Relaxed structures from a DFT study of Co on B's site in Al7BN8 (Cm)

They can include metastable forms and reference structures, such as a clean host or a free molecule. Learned potentials proposed many of the starting structures, and made any amorphous part.

A periodic cell (Al42B5CoN48, charge -4, net moment 2 μB), relaxed in DD-RSH-CAM with forces of up to 0.10 eV/Å left:
96
Lattice="9.7657 0 0.0055 4.8829 -9.1373 0.0027 -0.0177 0 -10.5579" pbc="T T T"
Al -0.004 -0.004 -10.552
Al 9.869 -9.124 -10.535
Al 4.986 -6.095 -10.535
N 12.876 -6.072 -10.517
N 3.107 -0.009 -10.518
N 10.403 -7.587 -9.663
Al 7.367 -4.538 -9.7
Al 7.383 -1.553 -9.731
Al 2.486 -1.54 -9.663
N 5.527 -1.537 -9.704
N 5.466 -7.631 -9.625
Al 7.364 -7.627 -9.615
Al 12.253 -7.567 -9.629
Al 2.485 -4.587 -9.629
N 10.365 -4.595 -9.623
N 5.475 -4.541 -9.646
N 10.358 -1.521 -9.638
N 8.078 -7.329 -7.978
N 3.194 -1.825 -8.025
Al 9.877 -7.577 -7.871
Al 4.935 -4.579 -7.861
N 7.899 -4.379 -7.862
N 7.848 -1.663 -7.89
Al 5.002 -1.567 -7.911
Al 9.76 -1.552 -7.857
Al 4.886 -7.595 -7.845
N 12.732 -7.457 -7.78
N 3.02 -4.773 -7.778
Al 9.807 -4.553 -7.845
B 7.34 -3.047 -7.082
Co 2.542 -0.026 -7.091
N 5.537 -6.084 -6.997
N 10.606 -6.068 -6.989
B 12.217 -6.101 -7.003
Al 7.39 -5.991 -6.981
Al 2.494 -3.12 -6.984
N 5.705 -3.071 -7.041
N 10.414 -3.05 -6.979
N 0.376 -0.004 -7.016
N 5.511 -0.01 -6.993
Al 7.417 -0.034 -6.955
N 7.849 -3.035 -5.614
N 12.776 -6.105 -5.378
Al 4.91 -6.087 -5.266
Al 5.039 -3.045 -5.27
Al 9.883 -6.085 -5.246
N 8.005 -6.039 -5.224
N 3.141 -3.049 -5.249
Al 9.711 -3.034 -5.234
Al 0.058 -0.004 -5.239
Al 4.926 -0.011 -5.204
N 7.942 -0.043 -5.173
N 7.995 -9.126 -4.972
N 5.521 -4.585 -4.359
N 10.403 -4.554 -4.362
Al 2.509 -4.546 -4.363
Al 12.261 -7.653 -4.329
N 5.483 -7.59 -4.337
Al 7.386 -7.552 -4.29
N 10.403 -7.601 -4.327
Al 7.448 -4.452 -4.289
Al 2.506 -1.56 -4.295
Al 7.442 -1.639 -4.267
N 5.542 -1.541 -4.333
N 10.39 -1.528 -4.349
Al 4.942 -7.645 -2.559
Al 9.816 -7.568 -2.563
Al 5 -4.572 -2.581
Al 9.747 -4.519 -2.604
Al 9.749 -1.57 -2.592
Al 4.991 -1.535 -2.571
N 12.796 -7.669 -2.486
N 3.07 -4.451 -2.53
N 3.058 -1.71 -2.463
N 7.906 -7.509 -2.448
N 7.863 -4.906 -2.424
N 7.871 -1.175 -2.393
Al 7.466 -3.05 -1.901
N 10.56 -9.088 -1.722
B 12.229 -9.067 -1.691
N 5.672 -6.129 -1.714
B 7.361 -6.15 -1.682
N 10.412 -6.043 -1.712
Al 12.252 -6.045 -1.69
B 2.488 -3.056 -1.709
N 5.584 -3.056 -1.732
N 10.629 -3.055 -1.719
N 0.658 -0.036 -1.72
Al 2.5 -0.039 -1.701
N 2.998 -3.079 -0.168
N 12.772 -9.082 -0.083
N 7.849 -6.117 -0.125
N 8.031 -3.056 -0.064
Al 9.746 -6.094 0.006
Al 9.898 -3.057 0.005
Al 4.901 -3.04 -0.027

A periodic cell (Al42B5CoN48, charge +2, net moment 2 μB), relaxed in DD-RSH-CAM with forces of up to 0.12 eV/Å left:
96
Lattice="9.7657 0 0.0055 4.8829 -9.1373 0.0027 -0.0177 0 -10.5579" pbc="T T T"
Al 4.993 -6.078 -10.548
N 12.887 -6.1 -10.534
Al 9.878 -3.064 -10.547
N 8.01 -3.045 -10.541
N 3.114 -0.007 -10.535
Al 4.995 -0.01 -10.546
Al 7.335 -7.614 -9.76
Al 2.466 -1.551 -9.757
Al 12.257 -7.593 -9.673
Al 2.479 -4.623 -9.654
N 5.504 -1.554 -9.668
Al 7.373 -1.551 -9.686
N 5.474 -7.637 -9.641
N 10.359 -7.59 -9.646
N 10.366 -4.596 -9.622
N 5.479 -4.544 -9.629
Al 7.359 -4.513 -9.648
N 10.362 -1.509 -9.646
N 3.095 -1.626 -7.958
Al 9.977 -7.581 -7.852
Al 4.89 -7.537 -7.897
N 8.018 -7.479 -7.948
Al 4.948 -4.587 -7.86
Al 9.832 -4.553 -7.855
Al 5.039 -1.579 -7.901
Al 9.776 -1.608 -7.899
N 12.747 -7.504 -7.795
N 3.032 -4.758 -7.794
N 7.918 -4.38 -7.795
N 7.868 -1.642 -7.802
N 5.545 -6.098 -6.992
N 10.601 -6.066 -6.984
B 12.223 -6.071 -6.972
Al 7.371 -5.957 -6.96
Al 2.486 -3.153 -6.979
N 5.714 -3.066 -7.001
B 7.334 -3.051 -6.982
N 10.423 -3.047 -6.988
Co 2.674 -0.115 -6.983
N 0.588 -0.006 -7.005
N 5.454 -0.018 -6.981
Al 7.353 -0.014 -6.966
N 12.749 -6.086 -5.4
N 7.859 -3.04 -5.403
Al 4.876 -6.087 -5.268
N 8.01 -6.087 -5.251
N 3.125 -3.035 -5.263
Al 9.757 -3.045 -5.267
Al 4.954 -9.134 -5.163
N 7.896 -9.107 -5.17
Al 9.829 -9.128 -5.194
N 12.855 -9.134 -5.241
Al 9.892 -6.076 -5.234
Al 5.009 -3.051 -5.247
N 5.497 -4.595 -4.359
Al 7.376 -4.586 -4.352
Al 2.495 -4.537 -4.359
N 10.381 -4.532 -4.352
N 5.485 -7.58 -4.339
N 10.389 -7.612 -4.336
Al 12.264 -7.624 -4.342
Al 7.357 -7.513 -4.273
Al 2.477 -1.605 -4.283
N 5.5 -1.512 -4.344
Al 7.379 -1.503 -4.342
N 10.37 -1.55 -4.339
Al 4.951 -7.62 -2.554
Al 9.848 -7.59 -2.555
Al 4.96 -4.556 -2.58
Al 9.844 -4.579 -2.574
Al 4.966 -1.542 -2.562
Al 9.837 -1.518 -2.553
N 12.805 -7.743 -2.508
N 7.927 -7.458 -2.476
N 7.924 -4.695 -2.518
N 3.041 -4.445 -2.526
N 3.049 -1.665 -2.489
N 7.924 -1.39 -2.511
N 10.591 -9.133 -1.734
B 12.222 -9.135 -1.724
N 5.712 -6.083 -1.733
B 7.34 -6.072 -1.718
N 10.434 -6.082 -1.704
Al 12.269 -6.089 -1.701
B 2.461 -3.083 -1.716
N 5.554 -3.053 -1.716
N 10.598 -3.054 -1.732
Al 7.387 -3.047 -1.704
N 0.67 0.001 -1.715
Al 2.507 0 -1.714
N 2.985 -3.088 -0.162
N 12.75 -9.135 -0.131
N 7.868 -6.057 -0.138
Al 9.765 -6.076 -0.002
Al 4.886 -3.06 -0.014
Al 9.762 -0.005 -0.005

A periodic cell (Al42B5CoN48, charge -2, net moment 2 μB), relaxed in DD-RSH-CAM with forces of up to 0.17 eV/Å left:
96
Lattice="9.7657 0 0.0055 4.8829 -9.1373 0.0027 -0.0177 0 -10.5579" pbc="T T T"
Al 0 -0.003 -10.554
Al 9.875 -9.13 -10.536
Al 4.995 -6.092 -10.537
N 12.887 -6.082 -10.527
Al 9.884 -3.054 -10.545
N 3.109 -0.006 -10.513
Al 7.372 -7.593 -9.673
N 10.394 -7.584 -9.667
Al 7.37 -4.525 -9.671
Al 2.494 -1.56 -9.688
Al 7.377 -1.552 -9.698
N 5.519 -1.544 -9.689
N 5.478 -7.632 -9.628
Al 12.251 -7.575 -9.649
Al 2.485 -4.605 -9.636
N 10.368 -4.593 -9.625
N 5.483 -4.544 -9.638
N 10.367 -1.515 -9.633
N 8.038 -7.412 -7.97
N 3.158 -1.736 -7.986
Al 4.873 -7.59 -7.856
Al 9.875 -7.571 -7.882
Al 4.942 -4.587 -7.858
Al 4.997 -1.57 -7.903
Al 9.754 -1.555 -7.861
N 12.731 -7.471 -7.794
N 3.026 -4.764 -7.789
Al 9.82 -4.548 -7.847
N 7.907 -4.384 -7.829
N 7.85 -1.654 -7.846
N 5.539 -6.095 -6.998
N 10.597 -6.069 -6.994
B 12.211 -6.097 -7.003
Al 7.389 -6.007 -6.995
Al 2.498 -3.121 -6.994
N 5.705 -3.071 -7.021
B 7.33 -3.045 -7.044
N 10.416 -3.042 -6.983
N 0.462 -0.003 -7.019
Co 2.526 -0.005 -7.012
N 5.48 -0.005 -6.991
Al 7.369 -0.014 -6.964
N 7.856 -3.039 -5.519
N 12.763 -6.101 -5.39
Al 4.895 -6.095 -5.274
N 3.131 -3.044 -5.253
Al 5.022 -3.048 -5.259
N 8.002 -6.071 -5.242
Al 9.884 -6.089 -5.249
Al 9.739 -3.039 -5.249
Al 0.046 -0.001 -5.239
Al 4.922 -0.006 -5.197
N 7.937 -0.023 -5.203
N 7.973 -9.134 -5.021
N 5.511 -4.595 -4.362
N 10.393 -4.551 -4.36
Al 2.503 -4.546 -4.37
N 5.484 -7.594 -4.343
Al 7.383 -7.559 -4.284
N 10.4 -7.605 -4.327
Al 12.26 -7.64 -4.336
Al 7.412 -4.532 -4.337
Al 2.502 -1.569 -4.287
Al 7.41 -1.569 -4.307
N 5.532 -1.535 -4.333
N 10.379 -1.532 -4.349
Al 4.953 -7.637 -2.563
Al 9.833 -7.579 -2.56
Al 4.985 -4.565 -2.584
Al 9.798 -4.545 -2.593
Al 4.981 -1.542 -2.568
Al 9.796 -1.543 -2.578
N 12.805 -7.704 -2.495
N 7.918 -7.483 -2.457
N 7.892 -4.816 -2.473
N 3.061 -4.448 -2.532
N 3.055 -1.697 -2.464
N 7.895 -1.26 -2.439
Al 7.436 -3.047 -1.803
N 10.575 -9.113 -1.727
B 12.231 -9.098 -1.701
N 5.693 -6.109 -1.724
B 7.355 -6.11 -1.699
N 10.428 -6.058 -1.715
Al 12.265 -6.066 -1.696
B 2.486 -3.062 -1.711
N 5.578 -3.057 -1.723
N 10.619 -3.053 -1.723
N 0.668 -0.021 -1.718
Al 2.507 -0.02 -1.695
N 3.001 -3.088 -0.159
N 12.77 -9.109 -0.1
N 7.864 -6.076 -0.14
Al 9.763 -6.084 -0.003
Al 4.901 -3.05 -0.018
N 8.03 -3.048 -0.028

A periodic cell (Al42B5CoN48, charge -3, net moment 5 μB), relaxed in DD-RSH-CAM with forces of up to 0.20 eV/Å left:
96
Lattice="9.7657 0 0.0055 4.8829 -9.1373 0.0027 -0.0177 0 -10.5579" pbc="T T T"
Al 4.992 -6.093 -10.545
Al 9.873 -3.045 -10.544
N 3.099 0 -10.503
Al 4.983 -0.001 -10.539
Al 7.371 -7.586 -9.667
N 10.392 -7.589 -9.677
Al 12.252 -7.576 -9.681
Al 2.485 -4.605 -9.669
Al 7.368 -4.533 -9.667
Al 2.488 -1.551 -9.672
Al 7.369 -1.561 -9.687
N 5.509 -1.55 -9.68
N 5.478 -7.628 -9.626
N 10.366 -4.589 -9.637
N 5.483 -4.548 -9.638
N 10.361 -1.509 -9.626
N 8.034 -7.412 -7.963
N 3.152 -1.725 -7.968
Al 4.867 -7.583 -7.855
Al 9.874 -7.571 -7.891
Al 4.937 -4.592 -7.858
Al 9.82 -4.548 -7.856
Al 4.992 -1.569 -7.894
Al 9.75 -1.554 -7.855
N 12.728 -7.482 -7.833
N 3.023 -4.753 -7.831
N 7.906 -4.385 -7.829
N 7.846 -1.655 -7.839
N 5.535 -6.093 -6.984
N 10.585 -6.067 -7.019
B 12.215 -6.097 -7.04
Al 7.384 -6.005 -6.983
Al 2.503 -3.132 -6.988
N 5.704 -3.072 -7.023
B 7.333 -3.04 -7.045
N 10.419 -3.044 -6.986
N 0.456 -0.001 -7.019
Co 2.523 0 -6.997
N 5.485 -0.001 -6.992
Al 7.375 -0.002 -6.956
N 12.743 -6.105 -5.522
N 7.863 -3.034 -5.53
Al 9.903 -6.089 -5.255
Al 5.022 -3.049 -5.258
Al 4.863 -6.094 -5.242
N 8.014 -6.068 -5.237
N 3.132 -3.068 -5.242
Al 9.748 -3.044 -5.246
Al 0.042 -0.002 -5.236
Al 4.939 -0.001 -5.191
N 7.935 -0.002 -5.188
N 3.103 0 -5.019
N 5.501 -7.609 -4.352
N 5.527 -4.582 -4.367
N 10.41 -4.554 -4.365
Al 7.392 -7.559 -4.279
N 10.416 -7.602 -4.329
Al 12.295 -7.577 -4.302
Al 2.541 -4.611 -4.334
Al 7.423 -4.522 -4.329
Al 2.509 -1.578 -4.282
Al 7.414 -1.567 -4.303
N 5.534 -1.536 -4.331
N 10.384 -1.532 -4.349
Al 4.91 -7.604 -2.578
Al 9.856 -7.585 -2.56
Al 4.935 -4.598 -2.6
Al 9.82 -4.546 -2.596
Al 4.972 -1.555 -2.563
Al 9.796 -1.529 -2.573
N 7.934 -7.478 -2.453
N 7.911 -4.817 -2.465
N 3.025 -4.32 -2.469
N 3.048 -1.659 -2.457
N 12.771 -7.828 -2.428
N 7.894 -1.308 -2.429
Al 12.307 -6.067 -1.792
Al 7.422 -3.07 -1.797
N 5.542 -9.135 -1.72
Al 7.382 -9.136 -1.69
N 5.719 -6.11 -1.715
B 7.367 -6.11 -1.695
N 10.451 -6.06 -1.723
N 5.565 -3.08 -1.727
B 2.481 -3.028 -1.699
N 10.598 -3.029 -1.714
N 5.679 -0.002 -1.721
B 7.349 0.001 -1.691
N 12.768 -9.136 -0.079
N 7.878 -6.077 -0.132
N 2.994 -3.061 -0.136
Al 9.778 -6.084 -0.017
N 12.904 -6.083 -0.013
Al 4.895 -3.055 -0.021
N 8.02 -3.055 -0.017
Al 0.013 0.001 0.001

A periodic cell (Al42B5CoN48, charge +1, net moment 1 μB), relaxed in DD-RSH-CAM with forces of up to 0.11 eV/Å left:
96
Lattice="9.7657 0 0.0055 4.8829 -9.1373 0.0027 -0.0177 0 -10.5579" pbc="T T T"
Al 4.996 -6.079 -10.541
N 12.892 -6.096 -10.537
Al 9.886 -3.057 -10.542
N 8.015 -3.045 -10.54
N 3.115 -0.007 -10.52
Al 4.999 -0.004 -10.54
Al 7.347 -7.606 -9.724
N 10.374 -7.586 -9.657
Al 12.25 -7.587 -9.672
Al 2.484 -1.563 -9.716
N 5.512 -1.552 -9.674
Al 7.373 -1.553 -9.677
N 5.476 -7.633 -9.634
Al 2.482 -4.619 -9.65
N 10.366 -4.595 -9.625
N 5.48 -4.541 -9.628
Al 7.361 -4.514 -9.641
N 10.366 -1.505 -9.638
N 3.134 -1.715 -7.971
Al 9.924 -7.574 -7.872
Al 4.88 -7.544 -7.881
N 8.011 -7.443 -7.936
Al 4.943 -4.582 -7.854
Al 9.834 -4.553 -7.851
Al 5.004 -1.589 -7.903
Al 9.78 -1.591 -7.886
N 12.745 -7.501 -7.803
N 3.029 -4.776 -7.796
N 7.92 -4.375 -7.793
N 7.876 -1.644 -7.805
Co 2.606 -0.048 -7.07
N 5.442 -9.126 -7
N 5.538 -6.091 -6.987
N 10.597 -6.072 -6.992
B 12.217 -6.087 -6.993
Al 7.368 -5.97 -6.967
Al 2.497 -3.151 -6.998
N 5.723 -3.067 -7
B 7.334 -3.045 -6.994
N 10.424 -3.046 -6.986
N 5.453 -0.013 -7.002
Al 7.344 -0.009 -6.979
N 12.747 -6.099 -5.399
N 7.865 -3.038 -5.399
Al 4.873 -6.085 -5.27
N 3.123 -3.049 -5.263
Al 5.006 -3.049 -5.256
Al 9.759 -3.047 -5.272
Al 4.941 -9.129 -5.183
Al 9.843 -9.13 -5.222
N 12.842 -9.136 -5.241
N 8.006 -6.083 -5.247
Al 9.889 -6.082 -5.245
N 7.94 -9.117 -5.066
N 5.498 -4.591 -4.359
Al 7.378 -4.581 -4.354
Al 2.495 -4.55 -4.368
N 10.381 -4.539 -4.355
N 5.485 -7.582 -4.34
N 10.389 -7.615 -4.336
Al 12.261 -7.629 -4.344
Al 7.357 -7.505 -4.261
Al 2.469 -1.624 -4.289
N 5.502 -1.514 -4.343
Al 7.378 -1.504 -4.345
N 10.365 -1.546 -4.344
Al 4.952 -7.621 -2.555
Al 9.851 -7.592 -2.557
Al 4.962 -4.558 -2.582
Al 9.845 -4.578 -2.578
Al 4.967 -1.542 -2.564
Al 9.835 -1.514 -2.556
N 12.805 -7.744 -2.507
N 7.931 -7.46 -2.464
N 7.927 -4.692 -2.518
N 3.044 -4.448 -2.532
N 3.047 -1.667 -2.49
N 7.923 -1.391 -2.51
N 5.554 -9.136 -1.713
N 10.593 -9.135 -1.734
B 12.226 -9.136 -1.717
N 5.714 -6.084 -1.73
B 7.345 -6.068 -1.703
N 10.436 -6.081 -1.709
Al 12.271 -6.087 -1.701
B 2.464 -3.078 -1.716
N 5.555 -3.054 -1.718
Al 7.389 -3.048 -1.701
N 10.597 -3.05 -1.736
Al 2.507 -0.003 -1.696
N 2.986 -3.089 -0.173
N 12.759 -9.135 -0.128
N 7.868 -6.058 -0.137
Al 9.769 -6.079 -0.003
Al 4.887 -3.055 -0.011
Al 0.006 -0.002 -0.004

A periodic cell (Al42B5CoN48, charge +1, net moment 3 μB), relaxed in DD-RSH-CAM:
96
Lattice="9.7657 0 0.0055 4.8829 -9.1373 0.0027 -0.0177 0 -10.5579" pbc="T T T"
Al 5.002 -6.078 -10.549
N 12.896 -6.096 -10.534
Al 9.883 -3.06 -10.544
N 8.012 -3.043 -10.537
N 3.118 -0.001 -10.52
Al 5.002 0 -10.543
Al 7.364 -7.592 -9.721
N 10.382 -7.587 -9.657
Al 12.251 -7.591 -9.678
N 5.497 -1.551 -9.663
Al 7.366 -1.551 -9.679
Al 2.48 -1.547 -9.723
N 5.485 -7.63 -9.641
Al 2.48 -4.622 -9.648
N 10.366 -4.596 -9.623
N 5.481 -4.542 -9.627
Al 7.364 -4.519 -9.645
N 10.366 -1.508 -9.636
Al 9.902 -7.566 -7.884
Al 4.878 -7.527 -7.902
N 7.98 -7.505 -7.922
Al 4.944 -4.58 -7.854
Al 9.826 -4.557 -7.851
N 3.096 -1.637 -7.928
Al 5.016 -1.571 -7.888
Al 9.755 -1.61 -7.898
N 12.75 -7.499 -7.804
N 3.027 -4.754 -7.792
N 7.909 -4.39 -7.788
N 7.859 -1.643 -7.805
Co 7.541 -9.134 -7.07
N 5.534 -6.09 -6.992
N 10.595 -6.072 -6.995
B 12.215 -6.075 -6.986
Al 7.37 -6 -6.972
Al 2.488 -3.138 -6.977
N 5.711 -3.064 -7
B 7.33 -3.059 -6.992
N 10.418 -3.047 -6.989
N 0.53 -0.002 -7.015
N 5.451 0 -6.989
Al 7.341 -0.001 -6.975
N 12.748 -6.092 -5.398
N 7.865 -3.045 -5.402
Al 4.876 -6.09 -5.27
N 8.008 -6.092 -5.251
N 3.125 -3.043 -5.255
Al 9.758 -3.049 -5.268
Al 9.797 -9.136 -5.196
Al 9.891 -6.087 -5.243
Al 5.008 -3.049 -5.246
Al 0.076 0 -5.168
N 7.974 0 -5.246
N 3.029 0 -5.148
N 5.498 -4.596 -4.358
Al 7.378 -4.593 -4.358
Al 2.497 -4.541 -4.361
N 10.382 -4.541 -4.355
N 5.488 -7.584 -4.34
N 10.394 -7.618 -4.336
Al 12.263 -7.629 -4.345
Al 7.373 -7.548 -4.29
Al 2.491 -1.588 -4.29
N 10.372 -1.553 -4.339
N 5.511 -1.516 -4.34
Al 7.38 -1.509 -4.347
Al 4.96 -7.62 -2.556
Al 9.85 -7.593 -2.559
Al 4.964 -4.558 -2.58
Al 9.846 -4.58 -2.577
Al 4.966 -1.543 -2.564
Al 9.845 -1.519 -2.554
N 12.811 -7.747 -2.508
N 7.929 -7.46 -2.477
N 7.928 -4.69 -2.524
N 3.046 -4.449 -2.526
N 3.047 -1.675 -2.479
N 7.93 -1.392 -2.51
N 5.718 -6.083 -1.734
B 7.354 -6.073 -1.712
N 10.441 -6.082 -1.71
Al 12.276 -6.091 -1.7
B 2.471 -3.07 -1.71
N 5.557 -3.054 -1.715
N 10.6 -3.055 -1.729
Al 7.392 -3.048 -1.703
N 0.676 0 -1.715
Al 2.514 -0.001 -1.701
N 5.714 0.001 -1.737
B 7.347 -0.001 -1.722
N 2.987 -3.085 -0.151
N 7.871 -6.056 -0.146
N 7.88 -0.002 -0.131
Al 9.77 -6.081 -0.006
Al 4.887 -3.057 -0.011
Al 0.009 -0.001 -0.005

A periodic cell (Al42B5CoN48, charge +1, net moment 3 μB), relaxed in DD-RSH-CAM with forces of up to 0.13 eV/Å left:
96
Lattice="9.7657 0 0.0055 4.8829 -9.1373 0.0027 -0.0177 0 -10.5579" pbc="T T T"
Al 5.002 -6.077 -10.546
N 12.897 -6.092 -10.538
Al 9.886 -3.058 -10.541
N 8.014 -3.046 -10.54
N 3.118 0 -10.525
Al 5 -0.002 -10.543
Al 7.363 -7.598 -9.717
N 10.385 -7.588 -9.665
Al 12.251 -7.587 -9.681
Al 7.366 -1.554 -9.68
Al 2.48 -1.538 -9.704
N 5.502 -1.55 -9.665
N 5.481 -7.63 -9.641
Al 2.481 -4.618 -9.648
N 10.366 -4.597 -9.625
N 5.482 -4.541 -9.628
Al 7.364 -4.521 -9.647
N 10.362 -1.506 -9.633
Al 9.902 -7.567 -7.891
Al 4.878 -7.531 -7.901
N 7.992 -7.513 -7.938
Al 4.945 -4.58 -7.854
Al 9.831 -4.554 -7.852
N 3.108 -1.62 -7.929
Al 5.01 -1.567 -7.891
Al 9.757 -1.602 -7.891
N 12.752 -7.495 -7.806
N 3.028 -4.744 -7.791
N 7.912 -4.392 -7.791
N 7.862 -1.647 -7.807
Co 7.547 -9.102 -6.973
N 10.338 -9.135 -6.985
N 5.538 -6.093 -6.996
N 10.596 -6.072 -6.998
B 12.215 -6.076 -6.99
Al 7.374 -6.01 -6.985
Al 2.49 -3.116 -6.985
N 5.711 -3.064 -7.002
B 7.331 -3.058 -6.997
N 10.417 -3.043 -6.99
N 0.539 0.001 -7.012
Al 7.345 -0.002 -6.979
N 12.747 -6.097 -5.404
N 7.864 -3.045 -5.407
Al 4.877 -6.093 -5.276
N 8.008 -6.099 -5.258
Al 5.007 -3.055 -5.252
N 3.125 -3.045 -5.256
Al 9.759 -3.047 -5.272
Al 9.891 -6.085 -5.248
Al 0.066 -0.003 -5.166
Al 4.938 -0.004 -5.2
N 7.971 -0.002 -5.245
N 3.024 -0.007 -5.139
N 5.501 -4.6 -4.362
Al 7.381 -4.596 -4.365
Al 2.498 -4.546 -4.366
N 10.383 -4.54 -4.358
N 5.489 -7.589 -4.342
N 10.389 -7.618 -4.337
Al 12.26 -7.63 -4.346
Al 7.371 -7.536 -4.277
Al 2.486 -1.608 -4.28
N 10.371 -1.552 -4.337
N 5.507 -1.523 -4.339
Al 7.378 -1.512 -4.349
Al 4.957 -7.622 -2.557
Al 9.85 -7.594 -2.559
Al 4.964 -4.559 -2.584
Al 9.846 -4.579 -2.581
Al 4.966 -1.546 -2.561
Al 9.84 -1.517 -2.553
N 12.807 -7.746 -2.509
N 7.929 -7.463 -2.474
N 7.928 -4.693 -2.528
N 3.046 -4.448 -2.529
N 3.045 -1.68 -2.477
N 7.926 -1.396 -2.511
N 5.715 -6.086 -1.735
B 7.352 -6.075 -1.711
N 10.437 -6.082 -1.713
Al 12.272 -6.087 -1.701
B 2.469 -3.066 -1.709
N 5.554 -3.057 -1.714
Al 7.389 -3.054 -1.703
N 10.598 -3.052 -1.73
N 0.671 0 -1.713
Al 2.507 -0.004 -1.696
N 5.713 0 -1.738
B 7.345 -0.003 -1.724
N 7.87 -6.06 -0.15
N 2.985 -3.078 -0.148
N 7.876 -0.002 -0.134
Al 9.77 -6.081 -0.008
Al 4.886 -3.054 -0.009
Al 0.006 -0.001 -0.001

A periodic cell (Al42B5CoN48, charge +2, net moment 4 μB), relaxed in HSE06 with forces of up to 0.12 eV/Å left:
96
Lattice="9.7657 0 0.0055 4.8829 -9.1373 0.0027 -0.0177 0 -10.5579" pbc="T T T"
N 8.002 -9.136 -10.522
Al 9.884 -9.133 -10.539
Al 4.995 -6.08 -10.532
Al 9.736 -6.079 -10.547
N 12.888 -6.091 -10.535
N 8.013 -3.041 -10.528
Al 9.88 -3.042 -10.519
Al 7.352 -7.613 -9.704
N 10.376 -7.581 -9.66
Al 12.248 -7.585 -9.662
Al 2.478 -1.526 -9.712
N 5.497 -1.547 -9.664
Al 7.367 -1.542 -9.66
N 5.476 -7.631 -9.633
Al 2.481 -4.611 -9.648
N 10.364 -4.589 -9.631
N 5.48 -4.54 -9.63
Al 7.358 -4.524 -9.641
N 10.366 -1.494 -9.627
Al 4.877 -7.554 -7.881
N 7.985 -7.554 -7.903
Al 9.907 -7.582 -7.878
Al 4.94 -4.579 -7.856
Al 9.825 -4.551 -7.854
N 3.103 -1.584 -7.908
Al 9.763 -1.573 -7.878
Al 5.024 -1.548 -7.882
N 12.747 -7.478 -7.799
N 3.025 -4.74 -7.799
N 7.909 -4.394 -7.795
N 7.866 -1.653 -7.8
N 5.516 -9.133 -7.014
N 10.378 -9.133 -6.988
Al 12.245 -9.134 -6.973
N 5.535 -6.093 -6.996
N 10.591 -6.069 -7.001
B 12.209 -6.087 -7.006
Al 7.369 -6.012 -6.986
Al 2.486 -3.124 -6.985
N 5.711 -3.06 -7.007
B 7.326 -3.045 -7.013
N 10.417 -3.036 -6.994
Co 2.512 0.001 -7.01
N 12.739 -6.094 -5.404
N 7.858 -3.041 -5.403
Al 4.869 -6.099 -5.282
N 8.008 -6.097 -5.26
Al 9.888 -6.089 -5.256
N 3.128 -3.039 -5.263
Al 5.01 -3.042 -5.26
Al 9.749 -3.024 -5.283
Al 4.949 -9.134 -5.202
N 7.912 -9.135 -5.178
Al 9.817 -9.133 -5.226
N 12.855 -9.135 -5.237
Al 12.253 -7.632 -4.35
N 5.485 -4.597 -4.359
Al 7.36 -4.594 -4.423
Al 2.516 -4.547 -4.396
N 10.369 -4.526 -4.366
Al 7.372 -1.501 -4.355
N 5.484 -7.587 -4.345
N 10.378 -7.614 -4.338
Al 7.36 -7.537 -4.292
Al 2.487 -1.6 -4.293
N 5.5 -1.511 -4.346
N 10.373 -1.543 -4.34
Al 4.946 -7.625 -2.566
Al 9.834 -7.596 -2.567
Al 4.936 -4.564 -2.587
Al 10.098 -4.521 -2.576
Al 4.975 -1.534 -2.571
Al 9.829 -1.486 -2.564
N 12.794 -7.748 -2.505
N 7.916 -7.466 -2.473
N 7.799 -4.751 -2.512
N 3.004 -4.448 -2.534
N 3.053 -1.678 -2.477
N 7.923 -1.386 -2.517
N 5.552 -9.126 -1.708
N 10.594 -9.128 -1.736
B 12.22 -9.12 -1.712
N 5.7 -6.086 -1.735
B 7.332 -6.135 -1.687
N 10.411 -6.071 -1.712
Al 12.279 -6.106 -1.692
N 5.566 -3.068 -1.728
B 2.491 -3.019 -1.697
Al 7.402 -2.992 -1.674
N 10.605 -2.995 -1.707
Al 2.505 -0.004 -1.694
N 2.992 -3.068 -0.155
N 12.751 -9.134 -0.132
N 7.855 -6.074 -0.142
Al 4.88 -9.132 0.004
Al 4.894 -3.053 -0.002
